Q: What does r2SCAN give for interstitial O at the coincidence interface of tetragonal MoSi2(110) with Ru(0001) (one solute atom per 1.24 nm², matched at 7:19 surface cells, rotated by 4.2°, Ru strained by 1.6% and 1.3%) (remark: not checked against measurements; an idealized interface, with no sites tried inside the Ru; the conductor would break within itself first)?
A: The free-surface segregation energy from an interstitial site in bulk MoSi2 (negative if bound), solute on the MoSi2 fracture surface is -4.74 eV.

Task: estimate the r2SCAN result for interstitial N at the coincidence interface of tetragonal MoSi2(110) with N-terminated WC-type TaN(0001) (one solute atom per 0.71 nm², matched at 4:9 surface cells, rotated by 0.1°, TaN strained by 2.8% and 2.5%) (remark: not checked against measurements; an idealized interface, with no sites tried inside the TaN; the fracture surfaces are metastable; the host has moments that may be an artifact).
Answer: free surface segregation energy, bulk MoSi2 interstitial site → TaN fracture surface (negative when surface-bound) -1.94 eV

Task: estimate the r2SCAN result for C interstitial at the coincidence-site-lattice interface between tetragonal MoSi2(110) and N-terminated TiN(111) (one solute atom per 0.71 nm², matched at 4:9 surface cells, rotated by 0.1°, TiN strained by 0.9% and 0.6%) (remark: not checked against measurements; an idealized interface, with no sites tried inside the TiN; the fracture surfaces are metastable).
Answer: free-surface segregation energy from an interstitial site in bulk MoSi2 (negative if bound), solute on the MoSi2 fracture surface -4.44 eV

Q: What does r2SCAN give for interstitial B at the metastable form of the coincidence interface of tetragonal MoSi2(110) with O-terminated α-quartz SiO2(0001) (one solute atom per 1.59 nm², matched at 9:7 surface cells, rotated by 19°, SiO2 strained by 4.4% and 4%) (remark: not checked against measurements; an idealized interface, with no sites tried inside the SiO2; the partner has distorted; the clean interface may be only metastable; the host has moments that may be an artifact; the conductor would break within itself first; the fracture surfaces are metastable; the bare oxygen-rich face may have a lower form)?
A: The free-surface segregation energy from an interstitial site in bulk MoSi2 (negative if bound), solute on the MoSi2 fracture surface is -2.78 eV.

Q: What does r2SCAN+rVV10 give for interstitial H at the coincidence interface of tetragonal MoSi2(110) with two sheets of graphene (one solute atom per 0.71 nm², matched at 4:13 surface cells, rotated by 13.9°, graphene strained by 2.1% and 1.8%) (remark: not checked against measurements; an idealized interface, with no sites tried inside the graphene)?
A: The free-surface segregation energy from an interstitial site in bulk MoSi2 (negative if bound), solute on the MoSi2 fracture surface is -1.55 eV.

Task: estimate the r2SCAN result for interstitial H at the coincidence interface of tetragonal MoSi2(110) with Ti(0001) (one solute atom per 0.71 nm², matched at 4:9 surface cells, rotated by 0.1°, Ti strained by 2.8% and 2.5%) (remark: not checked against measurements; an idealized interface, with no sites tried inside the Ti; the conductor would break within itself first).
Answer: free-surface segregation energy from an interstitial site in bulk MoSi2 (negative if bound) (solute on the Ti fracture surface) -2.47 eV

Q: What does r2SCAN give for interstitial N at the coincidence interface of tetragonal MoSi2(110) with β-Si3N4(0001) (one solute atom per 0.53 nm², matched at 3:1 surface cells, rotated by 29.9°, Si3N4 strained by 3.1% and 2.8%) (remark: not checked against measurements; an idealized interface, with no sites tried inside the Si3N4; the fracture surfaces are metastable; includes a transfer of charge that parted faces wouldn't have)?
A: The free surface segregation energy, bulk MoSi2 interstitial site → Si3N4 fracture surface (negative when surface-bound) is -2.46 eV.

Q: What does r2SCAN give for C (interstitial) at the MoSi2(110)∥SiC(111) coincidence interface (tetragonal MoSi2, Si-terminated 3C-SiC) (one solute atom per 0.71 nm², matched at 4:9 surface cells, rotated by 0.1°, SiC strained by -2% and -2.3%) (remark: not checked against measurements; an idealized interface, with no sites tried inside the SiC; includes a transfer of charge that parted faces wouldn't have)?
A: The free surface segregation energy, bulk MoSi2 interstitial site → SiC fracture surface (negative when surface-bound) is -4.34 eV.